At the r2SCAN level, Ti4NbC3N2 in I4/mmm shows a magnetic moment of 0.00 μB/atom.
At the r2SCAN level, ScNb4B6P2 in P-6m2, #187 shows a magnetic moment of 0.00 μB/atom.
According to r2SCAN, potassium gold germanide (KAuGe) in P213, #198 has a magnetic moment of 0.00 μB/atom.
At the r2SCAN level, intermetallic MgAuZn in P4/nmm, #129 shows a magnetic moment of 0.00 μB/atom.
According to r2SCAN, silver magnesium indium sulfide (Ag3Mg2In3S8) in R-3m, #166 has a magnetic moment of 0.00 μB/atom.
At the PBEsol level, CaMg5Ta2O2N6 in Pc, #7 shows a magnetic moment of 0.00 μB/atom.
At the r2SCAN level, CsHf2Zr4As4Te4 in P2/m, #10 shows a magnetic moment of 0.00 μB/atom.
According to r²SCAN+rVV10, yttrium bismuth telluride (Y4Bi3Te3) in P4mm, #99 has a magnetic moment of 0.00 μB/atom.
At the r2SCAN level, intermetallic TaW in Cmmm, #65 shows a magnetic moment of 0.00 μB/atom.
According to r2SCAN, wurtzite-kesterite Ag2ZnSnS4 has a magnetic moment of 0.00 μB/atom.
At the r2SCAN level, cubic WC shows a magnetic moment of 0.00 μB/atom.
At the r²SCAN+U level, wolframite-type MnMoO4 shows a magnetic moment of 0.00 μB/atom.